{"formula": "La3Au8Al3", "sg": "P-1", "case": "neutral Au-on-Al antisite (8-fold site), 28-atom cell, from the pure elements", "xc": "r²SCAN", "defect formation energy [eV]": 0.90}
{"formula": "VCr₂AlB₄", "sg": "Pmmm, no. 47", "xc": "PBEsol+DMFT", "largest lasting moment of a d shell in the paramagnet [μB]": 0.231, "largest instantaneous moment of a d shell [μB]": 1.886}
{"formula": "ordered Sc₀.₈₇₅Ga₀.₁₂₅N", "sg": "C2/m, no. 12", "case": "neutral Sc monovacancy (site 4 of 4), 32-atom supercell", "xc": "r²SCAN", "largest spin moment on one atom [μB]": 0.214}
{"formula": "Fe4As4TeSe3", "sg": "P1", "xc": "GGA-PBEsol", "remark": "doubtful", "hole mass (harmonic mean over directions) [m_e]": 1.464}
{"formula": "Mg₅ZnO₆", "sg": "P4̄m2, no. 115", "xc": "HSEsol", "calculated band gap [eV]": 3.91}
{"formula": "half-Heusler TiNiGe", "xc": "SevenNet-0 (machine-learned potential)", "longitudinal speed of sound in a polycrystal [km/s]": 5.373, "transverse speed of sound in a polycrystal [km/s]": 2.267, "elastic Debye temperature [K]": 307.6}
{"formula": "gallium sesquiselenide (Ga₂Se₃)", "sg": "C2/m, no. 12", "case": "2D slab, layer number N = 1", "xc": "r²SCAN", "electron affinity [eV]": 3.83}
{"formula": "GdRu₂B₂ (010) surface", "sg": "Fddd, no. 70", "case": "film thickness 8.9 Å", "xc": "PBEsol+SOC", "surface energy [J/m²]": 2.23}
{"formula": "Ti₂RhC (112̄0) surface", "sg": "R3̄m, no. 166", "case": "film thickness 4.4 Å", "xc": "HSE", "work function [eV]": 3.63}
{"formula": "TiNb₂Cu (110) surface", "sg": "P4mm, no. 99", "case": "film thickness 9.2 Å", "xc": "r²SCAN", "density of states within about 0.2 eV of the Fermi level [states/eV per atom]": 1.010}
{"formula": "hafnium(IV) sulfide (HfS₂)", "sg": "R3̄m, no. 166", "case": "2D slab, layer number N = 1", "xc": "MGGAC", "electron affinity [eV]": 5.18}
{"formula": "HfZr₄C₄", "sg": "I4/m, no. 87", "case": "neutral C monovacancy, 36-atom supercell", "xc": "GGA-PBEsol", "density of states within about 0.4 eV of the Fermi level [states/eV per atom]": 0.344}
{"formula": "LiFeMoO₄Cl", "sg": "P2₁/m, no. 11", "case": "Fe-site In, substituted fraction x = 1/4", "xc": "r²SCAN", "net spin moment of the cell [μB]": 11, "largest spin moment on one atom [μB]": 3.402}
{"formula": "Nb₆Mo₅Ge (001) surface", "sg": "Immm, no. 71", "case": "film thickness 13.5 Å", "xc": "HSE", "remark": "doubtful: it includes the strain energy of another functional's geometry", "surface energy [J/m²]": 3.10}
{"formula": "Rh₈CoNi", "sg": "P2/m, no. 10", "xc": "GGA-PBEsol", "volume [Å³ per atom]": 13.0}
{"formula": "ordered Sn₀.₃₇₅Ge₀.₆₂₅", "sg": "Fmm2, no. 42", "case": "Ge-site Sb (site 2 of 3), substituted fraction x = 1/20", "xc": "r²SCAN+SOC", "remark": "doubtful: it includes the strain energy of another functional's geometry", "substitution energy [eV]": 0.37}